Simulation summary

At the HSE06 level, a C dangling bond (backed by three C) near the interface of SiO2 on diamond(111) (0.9 Å into the diamond from interface 1) (remark: one site in one model; shallow levels aren't counted) shows a stable charge with the Fermi level at the VBM of diamond of 1 e and a stable charge with the Fermi level at the CBM of diamond of -1 e.